HSE06 gives a (100)-oriented surface of ordered PbS0.2Se0.8 (I4/m) (9.6 Å film) a VBM depth below vacuum of 4.91 eV.
PBEsol predicts that a (11-20)-oriented surface of RbZnP (P-6m2) (10.1 Å film) has a VBM depth below vacuum of 3.53 eV.